trigonal Ni2Al3 in P-3m1, vacancy-assisted vanadium migration, on Al's site, paired with a vacancy of Al by RPBE on r2SCAN geometries => transition-state vanadium magnetic moment 0.76 μ_B
Ti2AlN in P63/mmc, V migration by the interstitial mechanism by PBEsol on r2SCAN geometries => m_V, lowest-energy state 0 μ_B